Computed values

I migration by the interstitial mechanism in TiAlN2 (space group I41/amd) (at rest I takes a site of N and pushes that atom out, in the fastest direction, within the (001) plane, under 1 bar each of HI and H2, as if the solution stayed dilute and no compound formed) was studied in r2SCAN + harmonic transition-state theory (remark: not checked against measurements; the small cell strains the interstitial, raising its energy; the small cell strains the saddle, raising its energy; one saddle of the network is mostly a move of host atoms, with an assumed prefactor; a lower path may have been missed; reaching this path from the most stable site may cost more), where its base-10 logarithm of the permeability in atoms per meter per second at 100 °C equals -236.9, its base-10 logarithm of the permeability in atoms per meter per second at 400 °C equals -124.2 and its base-10 logarithm of the permeability in atoms per meter per second at 800 °C equals -71.8.

Hf substituting for Mo next to O substituting for S in free-standing single-layer 2H-MoS$_2$ was studied in HSE (remark: such values missed their lab check), where its (2-/1-) thermodynamic transition level above the valence band edge equals 1.94 eV, its (2-/1-) thermodynamic transition level below the conduction band edge equals 0.28 eV and its defect level ε(-1/-2) with respect to the vacuum level equals -4.43 eV.

Be on Ni's site in amorphous Ni50Zr50 (mean over sites) was studied in r²SCAN (remark: this method missed its lab check; a learned potential made the glass; only 2 sites gave a value; sites were chosen for an easy hop of the host's atom), where its excess activation energy of vacancy-mediated hopping over Ni's own (hop barrier difference less vacancy binding) equals 0.14 eV.

Within DFT-LDA, anatase-type TiO$_2$ with Ti-site co-doping by 2 La and 1 W per 16 formula units (most stable ordering identified (P1), optimized at zero stress, undistorted anatase axes labeled so that a ≤ b, single-domain state at 0 K and fixed strain) (remark: the same calculation in r2SCAN+rVV10 missed its lab check; the cell is polar, so this may be a frozen ferroelectric's response) is found to have an isotropic average of the static dielectric tensor of 39.5, a static dielectric constant ε$_0$ in the a direction of 42.6, a b-axis static k value of 51.5 and a static permittivity parallel to the c axis of 24.4.

polar orthorhombic Hf$_{0.5}$Zr$_{0.5}$O$_2$ (Pca2₁) with N on 3.12% of anion sites, charge-compensated by vacancies on 1.56% of O sites (Hf$_{16}$Zr$_{16}$O$_{61}$N$_2$ SQS (one configuration), (111) film strained biaxially by 0%, collective polarization reversal, anions crossing the cation planes, Pbcm-mediated) was studied in GGA-PBEsol (remark: the same calculation in r2SCAN+rVV10 missed its lab check; real films switch at far lower fields), where its ideal coercive field from the steepest point of the switching energy profile, forward equals 19.1 MV/cm and its intrinsic E$_c$ from the steepest slope of the path (backward) equals 18.2 MV/cm.

wurtzite-structure GaN containing 8.33 at.% calcium and 4.17 at.% niobium relative to total cations (zero stress, single Ga$_{42}$Ca$_4$Nb$_2$N$_{48}$ SQS, homogeneous polarization switching via the nonpolar h-BN-like phase) was studied in r2SCAN+rVV10, where its average relative displacement of anions and cations on polarization reversal equals 1.258 angstrom and its effective charge per anion over the polarisation reversal path equals -2.98 e.

Within transition-state theory with Eckart tunneling on PW6B95-D3(BJ)//ωB97X-D3(BJ), Ga(C$_2$H$_5$)$_2$(NH$_2$) + NH$_3$ → Ga(C$_2$H$_5$)(NH$_2$)$_2$ + C$_2$H$_6$ (gas-phase protonolysis) (remark: the same calculation in ωB97M-V missed its lab check on rates) is found to have a decadic logarithm of the reaction rate constant in cm³ per molecule per second at 100 °C in the high-pressure limit of -25.7, a decadic logarithm of the reaction rate constant in cm³ per molecule per second at 200 °C in the high-pressure limit of -23.2, a decadic logarithm of the reaction rate constant in cm³ per molecule per second at 300 °C in the high-pressure limit of -21.4 and a decadic logarithm of the reaction rate constant in cm³ per molecule per second at 400 °C in the high-pressure limit of -20.1.

the gas-phase abstraction Rh(MeCp)(chd) + Cl → Rh(cyclo[C(CH2)CHCHCHCH])(chd) + HCl (chd: 1,3-cyclohexadiene) was studied in PW6B95-D3(BJ)//ωB97X-D3(BJ) (remark: the same calculation in ωB97M-V missed its lab check on transition metals' reaction enthalpies), where its molar reaction enthalpy Δ$_r$H at T = 298 K equals -55.7 kJ/mol.

the IrF$_6$ + Si$_3$H$_8$ reaction IrF$_6$(g) + 1/2 Si$_3$H$_8$(g) → IrSi(s) + 1/2 SiF$_4$(g) + 4 HF(g) was studied in ωB97M(2) with measured sublimation enthalpies and rev-vdW-DF2's formation energy of the solid (remark: the same calculation in ωB97M-V missed its lab check), where its reaction enthalpy at 298 K equals -11.41 eV.

Within r²SCAN, an ordered alloy with Nb on 1 of 16 Cu sites in Cu (space group Fm-3m) (neutral Cu15Nb cell of symmetry Im-3m, in tension along [110], other stresses relaxed) is found to have a separation of the neighboring copper atoms pulled apart most under tensile loading to 10% strain of 2.851 angstrom.

Ca on Sn's site in rutile SnO2 (space group P42/mnm) (charge 0, spin 1, about C2v symmetry, nucleus: Sn with 6 O at 2.06 to 2.07 Å, 3.63 Å from the atom with the most spin, mean of 2 alike) was studied in DD-PBE0 on HSE06 geometries, where its Voronoi spin population of the atom equals 0.000 electrons.

Within PW6B95-D3(BJ)//ωB97X-D3(BJ), the homogeneous gas reaction in which Ti(C$_2$H$_5$)F$_3$ and Zn(C$_2$H$_5$)$_2$ swap ligands to yield Ti(C$_2$H$_5$)$_2$F$_2$ and Zn(C$_2$H$_5$)F (remark: not checked against measurements) is found to have a molar reaction enthalpy Δ$_r$H at T = 298 K of 86.7 kJ/mol.

Within TASK on r2SCAN geometries, zinc-doped Si$_3$Ge (P-4m2) containing 7.5×10²⁰ cm⁻³ of substitutional Zn_Ge (6.25% of that sublattice) (ordered alloy supercell, periodic charge-neutral doping, pristine r2SCAN lattice constants, SOC not included) (remark: not checked against measurements; the band is ill-defined at some k-points) is found to have a band velocity at E$_F$ normalised to the undoped value after correction for band folding by the dopant array of 0.93, a spectral weight of the band crossing E$_F$ after unfolding of 71 %, a proportion of the band's wavefunction weight on Zn sites at E = E$_F$ of 9.6 % and a host band weight on the substitution site before doping (at the Fermi surface) of 2.2 %.

Within RPBE ΔSCF on r2SCAN+rVV10 geometries, a Si atom (in a molecule with no bond to the surface; bonded to 3 H and N) of intact adsorbed SiH3(NiPr2) on adsorbate-free Rh(111) (at a coverage of 1.01/nm²) (remark: its lab check passed, but had no case like this; at best metastable, as a reacted form is lower; the hole is probably overscreened in this small cell; a charge-transfer final state, so the main line may lie higher) is found to have a Si 2p3/2 binding energy (referenced to the Fermi level, calibrated to one measured line) of 101.05 eV.

Within ωB97M-V/SMD//B3LYP-D4 with 12 explicit outer waters plus a DLPNO-CCSD(T) correction found without them, the conversion of aqueous [Hf(H$_3$SiO$_4$)(OH)(H$_2$O)$_5$]²⁺ to [Hf(H$_3$SiO$_4$)(OH)$_2$(H$_2$O)$_3$]⁺ and H⁺ accompanied by loss of one H$_2$O (ligand, in any protonation state: silicate) (remark: the same calculation in ωB97M-V/SMD missed its lab check; the method's mean absolute error on like measurements is 1.9 log units) is found to have a pKa (25 °C) of -1.0.

Ti$_{\mathrm{i}}$ in ordered GeSe$_{0.75}$S$_{0.25}$ (space group #2) (ordered alloy) was studied in HSE (remark: a lower state may be missing; less sure for a partly filled d or f shell; a charge may not be stable; this method missed its lab check), where its (1+/2+) thermodynamic transition level above the valence band edge equals 0.93 eV, its (1+/2+) thermodynamic transition level below the conduction band edge equals 0.53 eV, its (0/1+) thermodynamic transition level above the valence band edge equals 0.96 eV, its donor ionization energy (0/1+) equals 0.51 eV, its acceptor ionization energy (1-/0) equals 1.08 eV and its (1-/0) thermodynamic transition level below the conduction band edge equals 0.38 eV.

the elementary step SiH$_2$I$_2$* → SiHI$_2$* + H* on NbSi$_2$(10$\bar{1}$2) (Si termination) with CH$_3$ pre-adsorbed at 7.8 per nm² (simulation cell of 1.53 nm² in the surface plane) was studied in harmonic transition-state theory on r2SCAN+rVV10//rev-vdW-DF2 (remark: the same calculation in rev-vdW-DF2 missed its lab check on clean surfaces' barriers; the surface itself rearranges; the layer rearranges into a higher form than its reference, and a lower one may exist; an adsorbate has partly split; may include a further rebuilding of the surface), where its log10 of the backward rate constant in site⁻¹ s⁻¹ at 300 °C and unit coverages equals -1.4.

Se$_{\mathrm{O}}$ in tetragonal PbTiO$_3$ (1b site, CN = 1 (Ti), d$_{avg}$ = 1.76 Å) was studied in r2SCAN with HSE06 band edges (remark: a further charge may be stable), where its most positive stable charge state equals 6 e and its lowest stable defect charge state equals 0.00 e.

SiH$_3$Cl* → SiH$_3$* + Cl* on Co/Si-terminated CoSi(100) with 4.3 preadsorbed PF$_3$ per nm² (simulation cell of 1.17 nm² in the surface plane) was studied in harmonic transition-state theory on RPBE//rev-vdW-DF2, where its log10 of the backward rate constant in site⁻¹ s⁻¹ at 300 °C and unit coverages equals 3.4 and its log10 γ (reaction probability per gas-phase collision with the surface, no blocking by the layer, 300 °C) equals -14.7.

Within HSE06 on r2SCAN geometries, a Ga atom (bonded to 5 O; to 6 O without the defect; 3.43 Å from the defect) at interstitial H (charge +1; as a hydroxyl; nearest metals Ga at 2.3 Å, Ga at 2.4 Å, Ga at 2.7 Å, Ga at 2.9 Å and Ga at 3.0 Å) in amorphous gallium-zinc oxide (5:1 Ga:Zn) (remark: such values missed their lab check; a learned potential made the glass) is found to have a ⁷¹Ga quadrupolar coupling constant C_Q of 17.8 MHz.

Within r2SCAN ΔSCF on r2SCAN+rVV10 geometries, an N atom (in C8H20N2OTa; bonded to C and Ta; accepting an H bond from O) of the adsorbed product of the step O-Ta(NtBu)(NEt2)2* + H2O → O-Ta(NtBu)(NEt2)(OH)* + HNEt2 (earlier: Ta(NtBu)(NEt2)3 binds at O-H and loses NEt2 as HNEt2) on hydroxyl-terminated hexagonal La$_2$O$_3$(0001) with a surface OH density of 10.0 nm⁻² (at a coverage of 0.83/nm²) (remark: its lab check passed, but had no case like this; one of several forms of this termination; the surface is metastable, as it has a lower form; the product may have lower forms; a little less sure, as it converged slowly) is found to have a N 1s binding energy (referenced to the vacuum level of the adsorbate-free surface, calibrated to one measured line) of 399.86 eV.

Within rev-vdW-DF2//r2SCAN+rVV10, the etch step (*O)3Si(OCH3) + HCl(g) → (*O)2SiCl(OCH3) + *OH (HCl breaking the Si-O back bond) on α-cristobalite SiO$_2$(101) with 4.9 OCH$_3$ per nm² (periodic slab with a lateral area of 1.63 nm²) (remark: r2SCAN+rVV10 missed its lab check on barriers) is found to have an E$_{act}$ (adsorbed reactants → TS) of 1.48 eV, a ΔE$_{TS}$ vs. isolated reactants of 1.12 eV, a reverse barrier of 0.00 eV and an overall barrier height (largest energy of any state relative to any preceding state) of 1.48 eV.

Within PBE0-D3(BJ) on r2SCAN+rVV10 geometries, the reaction Si-Si + HBr → Si-Br + H-Si of one molecule with one Si-Si bond in hydrogenated amorphous silicon, with 10% H (modelled as H12Si108) (at one 2.29 Å bond picked as typical, with the attacked Si bonded to 1 H and 3 Si, and the leaving Si to 4 Si at angles of 103°, 113° and 123° to the bond) (remark: not checked against measurements; a learned potential made the glass; some cells of the glass have a lower form) is found to have an insertion energy of the intact molecule from the gas phase to a site beside the bond in the empty glass of 0.77 eV.

Within r²SCAN, polar orthorhombic (Pca21) ZrO2 with Ho on 6.25% of the cation sites and compensating vacancies on 1.56% of the O sites (stress-free, one quasi-random Zr30Ho2O63 cell) (remark: not checked against measurements) is found to have an orientationally averaged ε$_∞$ of 4.96.

Os migration by the vacancy mechanism in Ti3SiC2 (space group P63/mmc) (on Si's site, paired with a vacancy of Si) was studied in PBEsol on r2SCAN geometries (remark: the same calculation in r2SCAN missed its lab check; diffusion in real samples may be far faster), where its activation energy of diffusion with equilibrium vacancies, referenced to bulk Si equals 3.22 eV.

Interstitial H (charge +1; 5.4 Å into the Si from the interface; nearest its centre are H at 0.0 Å, Si at 1.6 Å and Si at 1.6 Å) in a stack of Si$_4$O$_5$N$_2$-on-silicon system with (001) substrate orientation was studied in PBEsol on HSE06 geometries (remark: atoms' shifts narrowly missed their lab check; one small model of the interface), where its defect-induced Si 2p core-level binding energy shift (initial-state approximation, mean of 2 atoms at 1.6 Å from the defect centre) equals 0.89 eV, its defect-induced initial-state ΔE$_B$(Si 2p) for one atom at a distance of 2.8 Å from the defect center equals 0.36 eV, its defect-induced initial-state ΔE$_B$(Si 2p) for one atom at a distance of 3.0 Å from the defect center equals 0.35 eV, its defect-induced Si 2p core-level binding energy shift (initial-state approximation, mean of 2 atoms at 3.1 Å from the defect centre) equals 0.37 eV, its defect-induced initial-state ΔE$_B$(Si 2p) for one atom at a distance of 3.2 Å from the defect center equals 0.39 eV and its defect-induced initial-state ΔE$_B$(Si 2p) for one atom at a distance of 3.3 Å from the defect center equals 0.38 eV.

A Ga atom (bonded to 5 O; 2.62 Å from the defect) at interstitial H (charge +1; as a hydroxyl; nearest metals Zn at 2.3 Å, Zn at 2.5 Å, Ga at 2.6 Å, Zn at 2.8 Å and Ga at 2.9 Å) in amorphous Ga-Zn oxide (Ga:Zn = 1:2) was studied in LAK on r2SCAN geometries (remark: such values missed their lab check; a learned potential made the glass; includes a lasting rearrangement of the glass; the sign means little, as η is near 1), where its ⁷¹Ga quadrupolar coupling constant C_Q equals 11.1 MHz.

Within r2SCAN on r2SCAN+rVV10 geometries, a surface Hf atom (bonded to 4 O, and to N of the adsorbate; 0.8 Å below the adsorbate-free surface's top heavy atom) beside intact adsorbed HfCp(NMe2)3 on pristine (001) facet of m-HfO$_2$ (at a coverage of 0.95/nm²) (remark: the surface is metastable, as it has a lower form; partly dissociated, with a bond stretched by over 18%; a bond of the surface opens; less sure, as electrons probably drifted into a level that the hole pulls down) is found to have a net Bader charge of the core-ionized hafnium atom, core-hole charge included of 2.62 e.

Within B2GP-PLYP-D3(BJ)//ωB97X-D3(BJ), the gas-phase dissociative electron attachment e⁻ + MoCl2(NCMe)2 → MoCl(NCMe)2⁻ + Cl (NCMe: acetonitrile) (remark: not checked against measurements) is found to have a 0 K thermochemical limit for the reaction of 1.38 eV.

Within ωB97M-V with measured sublimation enthalpies, the reaction Ni(iPr-dad)2(g) + 12 H2O2(g) → Ni(s) + 12 CO2(g) + 4 HCN(g) + 26 H2(g) (iPr-dad: 1,4-diisopropyl-1,4-diazabutadiene) (remark: this method missed its lab check) is found to have a reaction enthalpy at 298 K of -25.39 eV.

Within HSE, Sc on Zn's site in MgZnO2 (space group Pmc21) (an ordered alloy) is found to have a d$_{min}$(Sc–O), q = +1 of 1.97 angstrom and an off-centre displacement of the Sc atom at charge +1 of 0.06 angstrom.

Vacancy-mediated titanium diffusion in Ru$_2$Al$_3$ (space group #139) (substitutional on the Ru site, paired with V_Ru) was studied in optB86b-vdW on r2SCAN geometries (remark: the same calculation in r2SCAN missed its lab check; a structure wasn't relaxed in its final electronic state; an upper bound), where its activation energy of diffusion at a fixed vacancy concentration equals 2.97 eV.